Mo3Si (Pm-3n), P migration by the interstitial mechanism, at the highest saddle for diffusion in three dimensions, P next to 5 Mo and 2 Si, host Mo displaced off the lattice sites; DFT (r2SCAN); nearest P–Mo separation: 2.14 angstrom; nearest P–Si separation: 2.16 angstrom; distance from P to the nearest ideal Mo lattice site (vacant): 1.34 angstrom; jump length of P: 1.07 angstrom